Calculations on a surface Ir atom (bonded to H and 9 Ir; 0.1 Å above the adsorbate-free surface's top heavy atom) beside the adsorbed product of the step NH3 → NH2* + H* (NH3 dissociates at a bond to H) on bare Ir(111) (coverage 0.98 per nm²) with r2SCAN ΔSCF on r2SCAN+rVV10 geometries (remark: the product may have lower forms) yield an Ir 4f7/2 binding energy (referenced to the Fermi level, calibrated to one measured line) of 60.57 eV, an Ir 4f7/2 binding energy shift relative to the substrate peak of -0.24 eV, a ΔBE_initial(Ir 4f7/2) vs. substrate peak of -0.42 eV and a relaxation contribution to the Ir 4f7/2 chemical shift with respect to the substrate peak of 0.18 eV.